HSE06 run on strontium palladium telluride SrPdTe (Fdd2, no. 43) finished: cell volume per atom = 27.2 Å³/atom
MACE-MPA-0+D3(BJ) (machine-learned potential) run on cadmium mercury selenide CdHg2Se3 (Cc, no. 9) finished: isotropic shear modulus μ (Hill approximation) = 10.50 GPa, modulus of elasticity (Hill average) = 29.15 GPa, ν_VRH = 0.388, polycrystalline longitudinal sound velocity = 2.855 km/s, polycrystalline shear wave velocity = 1.220 km/s, θ_D^el = 132.9 K
r²SCAN+D4 run on Na6OTe2 (P-3m1, no. 164) finished: electron band mass = 0.24 mₑ
SCAN+rVV10 run on barium silver antimonide BaAg3Sb2 (C2/m, no. 12) finished: average DOS within approximately ±0.4 eV of the Fermi level = 0.234 states/eV per atom
r²SCAN run on Ir-Co compound Ir3Co4 (R3m, no. 160), (11-20) face, film 5.2 angstroms in thickness (remark: doubtful) finished: surface energy = 2.65 J m-2
r²SCAN run on potassium sodium indium iodide K2NaInI4 (P2/m, no. 10), neutral iodine-on-indium antisite defect (IIn), 32-atom supercell, referenced to the pure elements finished: formation energy E_f = 1.28 eV
r²SCAN+rVV10 run on ZrIBr2 (Cmcm, no. 63) (remark: doubtful: it includes the strain energy of another functional's geometry) finished: E_f = -1.68 eV/atom
PBEsol run on Ta-W-Mn compound Ta3WMn2 (P4/mmm, no. 123), (110) face, film 8.7 angstroms in thickness finished: surface energy = 3.08 J m-2